{"formula": "3C-carborundum", "case": "Cl_C center, defect charge +1, conc. 1E20 cm-3, temp. 300 K, relaxation-time approx., w/o free-carrier scattering", "xc": "r2SCAN + T-matrix and Boltzmann transport", "remark": "this method missed its lab check on dopants that give free carriers; the defect's scattering is probably a little low; may not be converged in the phonon mesh", "phonon frequency (below which 50% of the heat is carried) [THz]": 2.1, "phonon mean free path (below which 50% of the heat is carried) [nm]": 2800}
{"formula": "zinc-blende GeSi", "case": "Ta_Si center, ordered model, charge +1, Ta relaxed off the site, like an interstitial beside a vacancy, no free-carrier scattering, 1e20 defects/cm³, 300 K, relaxation-time approximation", "xc": "PBEsol (partly with r2SCAN force constants) + T-matrix and Boltzmann transport", "remark": "the same calculation in r2SCAN missed its lab check on dopants that give free carriers; from a small supercell, whose images affect the defect strongly; the real, disordered material conducts heat much less well; the force constants are rough", "phonon frequency (below which 50% of the heat is carried) [THz]": 0.80, "phonon mean free path (below which 50% of the heat is carried) [nm]": 1400}
{"formula": "beta-Ga2O3", "sg": "C2/m", "case": "P on Ga's site, tetrahedral Ga site, charge +2, no free-carrier scattering, 1e20 defects/cm³, 300 K, relaxation-time approximation", "xc": "r2SCAN + T-matrix and Boltzmann transport", "remark": "this method missed its lab check on dopants that give free carriers; the defect's scattering is probably a little low", "phonon frequency (below which 50% of the heat is carried) [THz]": 2.1, "phonon mean free path (below which 50% of the heat is carried) [nm]": 92}
{"formula": "zinc-blende gallium monoarsenide", "sg": "F-43m, cubic", "case": "Gd_Ga center, BTE-RTA at 300 K, neutral defect density of 1e20 cm^-3", "xc": "HSE06 (partly with r2SCAN force constants) + T-matrix and Boltzmann transport", "remark": "the same calculation in r2SCAN missed its lab check; from a small supercell, whose images affect the defect strongly", "phonon frequency (below which 50% of the heat is carried) [THz]": 2.3, "phonon mean free path (below which 50% of the heat is carried) [nm]": 84}
{"formula": "α-aluminum(III) oxide", "case": "H_i center, defect charge -1, conc. 1E20 cm-3, temp. 300 K, relaxation-time approx., w/o free-carrier scattering", "xc": "PBEsol (partly with r2SCAN force constants) + T-matrix and Boltzmann transport", "remark": "the same calculation in r2SCAN missed its lab check on dopants that give free carriers; the defect's scattering is probably a little low", "phonon frequency (below which 50% of the heat is carried) [THz]": 4.4, "phonon mean free path (below which 50% of the heat is carried) [nm]": 55}
{"formula": "c-boron nitride", "case": "Fe_B center, defect charge +1, conc. 1E20 cm-3, temp. 300 K, relaxation-time approx., w/o free-carrier scattering", "xc": "HSE06 (partly with r2SCAN force constants) + T-matrix and Boltzmann transport", "remark": "the same calculation in r2SCAN missed its lab check on dopants that give free carriers; the defect's scattering is probably a little low; from a small supercell, whose images affect the defect strongly", "phonon frequency (below which 50% of the heat is carried) [THz]": 10, "phonon mean free path (below which 50% of the heat is carried) [nm]": 140}
{"formula": "wurtzite AlN", "sg": "P63mc", "case": "Mo on Al's site, charge +3, no free-carrier scattering, 1e20 defects/cm³, 300 K, relaxation-time approximation", "xc": "r2SCAN + T-matrix and Boltzmann transport", "remark": "this method missed its lab check on dopants that give free carriers; the defect's scattering is probably a little low", "phonon frequency (below which 50% of the heat is carried) [THz]": 2.8, "phonon mean free path (below which 50% of the heat is carried) [nm]": 620}
{"formula": "zinc-blende AlP", "sg": "F-43m", "case": "In on Al's site, neutral, 1e20 defects/cm³, 300 K, relaxation-time approximation", "xc": "r2SCAN + T-matrix and Boltzmann transport", "remark": "this method missed its lab check", "phonon frequency (below which 50% of the heat is carried) [THz]": 4.0, "phonon mean free path (below which 50% of the heat is carried) [nm]": 76}
{"formula": "diamond cubic elemental silicon", "sg": "Fd-3m, cubic", "case": "Se_Si center, charge state +1, 1 unpaired electron, free-carrier scattering neglected, defect concentration 1 × 10²⁰ cm⁻³, T = 300 K, RTA", "xc": "r2SCAN + T-matrix and Boltzmann transport", "remark": "this method missed its lab check on dopants that give free carriers; leaves out scattering by the defect's spin or reorientation", "phonon frequency (below which 50% of the heat is carried) [THz]": 1.5, "phonon mean free path (below which 50% of the heat is carried) [nm]": 1600}
{"formula": "cubic indium monoarsenide", "sg": "F-43m, cubic", "case": "Li_i center, defect charge +1, conc. 1E20 cm-3, temp. 300 K, relaxation-time approx., w/o free-carrier scattering", "xc": "PBEsol (partly with r2SCAN force constants) + T-matrix and Boltzmann transport", "remark": "the same calculation in r2SCAN missed its lab check on dopants that give free carriers; the defect's scattering is probably a little low; the host's gap nearly or wholly closes in this functional", "phonon frequency (below which 50% of the heat is carried) [THz]": 0.95, "phonon mean free path (below which 50% of the heat is carried) [nm]": 370}
{"formula": "cubic diamond (carbon)", "case": "Pd_C center, defect charge +2, conc. 1E20 cm-3, temp. 300 K, relaxation-time approx., w/o free-carrier scattering", "xc": "HSE06 (partly with r2SCAN force constants) + T-matrix and Boltzmann transport", "remark": "the same calculation in r2SCAN missed its lab check on dopants that give free carriers; from a small supercell, whose images affect the defect strongly", "phonon frequency (below which 50% of the heat is carried) [THz]": 12, "phonon mean free path (below which 50% of the heat is carried) [nm]": 200}
{"formula": "cubic boron monoarsenide", "sg": "F-43m, cubic", "case": "B vacancy, defect charge -3, conc. 1E20 cm-3, temp. 300 K, relaxation-time approx., w/o free-carrier scattering", "xc": "HSE06 (partly with r2SCAN force constants) + T-matrix and Boltzmann transport", "remark": "the same calculation in r2SCAN missed its lab check on dopants that give free carriers; from a small supercell, whose images affect the defect strongly; a lower structure may have been missed; this charge state may not be the stable one", "phonon frequency (below which 50% of the heat is carried) [THz]": 1.9, "phonon mean free path (below which 50% of the heat is carried) [nm]": 760}
{"formula": "zinc-blende AlAs", "sg": "F-43m", "case": "Fe on Al's site, charge -1, 4 unpaired electrons, no free-carrier scattering, 1e20 defects/cm³, 300 K, relaxation-time approximation", "xc": "r2SCAN + T-matrix and Boltzmann transport", "remark": "this method missed its lab check on dopants that give free carriers; the defect's scattering is probably a little low; leaves out scattering by the defect's spin or reorientation", "phonon frequency (below which 50% of the heat is carried) [THz]": 1.8, "phonon mean free path (below which 50% of the heat is carried) [nm]": 300}
{"formula": "beta-trisilicon tetranitride", "sg": "P63/m, hexagonal", "case": "Ca_Si center, defect charge -2, conc. 1E20 cm-3, temp. 300 K, relaxation-time approx., w/o free-carrier scattering", "xc": "PBEsol (partly with r2SCAN force constants) + T-matrix and Boltzmann transport", "remark": "the same calculation in r2SCAN missed its lab check on dopants that give free carriers; the defect's scattering is probably a little low; this method makes the pure crystal's conductivity far too high", "phonon frequency (below which 50% of the heat is carried) [THz]": 3.9, "phonon mean free path (below which 50% of the heat is carried) [nm]": 56}
{"formula": "bixbyite diindium trioxide", "case": "P_In center, C2 site of the In sublattice, net charge +2, 1x10^20 defects per cm^3, RTA solution at 300 K, ignoring scattering by free electrons and holes", "xc": "PBEsol (partly with r2SCAN force constants) + T-matrix and Boltzmann transport", "remark": "the same calculation in r2SCAN missed its lab check on dopants that give free carriers; the defect's scattering is probably a little low", "phonon frequency (below which 50% of the heat is carried) [THz]": 1.1, "phonon mean free path (below which 50% of the heat is carried) [nm]": 140}
{"formula": "cubic indium monophosphide", "sg": "F-43m, cubic", "case": "Li_i center, defect charge +1, conc. 1E20 cm-3, temp. 300 K, relaxation-time approx., w/o free-carrier scattering", "xc": "HSE06 (partly with r2SCAN force constants) + T-matrix and Boltzmann transport", "remark": "the same calculation in r2SCAN missed its lab check on dopants that give free carriers; the defect's scattering is probably a little low", "phonon frequency (below which 50% of the heat is carried) [THz]": 1.4, "phonon mean free path (below which 50% of the heat is carried) [nm]": 740}